compound; system; theory; remark; result
H2O2 adsorbed on H-terminated Si(100)-(2×1) with one H per dimer atom; coverage 0.85 per nm², reacted: split into O (on Si) and OH2 (unbound), 1 O-O and 1 O-H bonds opened and 1 O-H bond formed; ωB97M-V//r²SCAN+rVV10; "not checked against measurements; other products may be lower"; reactive adsorption energy from the gas (negative if exothermic) -5.50 eV
amorphous In-Ga-O with In:Ga = 3:1; "O atom (bonded to 4 Ga; 3.19 Å from the defect) at interstitial H (charge +1; as a hydroxyl; nearest metals In at 2.4 Å, Ga at 2.6 Å, In at 2.7 Å, In at 2.9 Å and Ga at 3.2 Å)"; LAK on r²SCAN geometries; "such values missed their lab check; a learned potential made the glass"; quadrupole coupling C_Q of ¹⁷O 2.65 MHz
otherwise chlorine-terminated Ge(001) 2x1 surface; reaction Si2H6(g) → Si2H5* + H* (dissociative adsorption) at the two atoms of one dimer (bare Ge and bare Ge), 2.56 nm² cell; transition-state theory on HSE06-D3(BJ)//r²SCAN+rVV10; r2SCAN+rVV10 missed its lab check on barriers; "log10 of the rate of crossing the barrier in s⁻¹ (from the gas at 1 Torr, per free site, 300 °C) 3.7; log10 of the rate of crossing the barrier in s⁻¹ (from the gas at 1 Torr, per free site, 400 °C) 3.4; log10 of the rate of crossing the barrier in s⁻¹ (from the gas at 1 Torr, per free site, 500 °C) 3.2; log10 of the rate constant of crossing the barrier in s⁻¹ (from the adsorbed state, 300 °C) 6.1; log10 of the rate constant of crossing the barrier in s⁻¹ (from the adsorbed state, 400 °C) 7.1; log10 of the rate constant of crossing the barrier in s⁻¹ (from the adsorbed state, 500 °C) 7.8"
gas-phase electron-impact dissociative ionization InBr2I + e⁻ → I⁺ + InBr2 + 2e⁻; -; B2GP-PLYP-D3(BJ)//ωB97X-D3(BJ); not checked against measurements; thermochemical threshold energy at 0 K 12.87 eV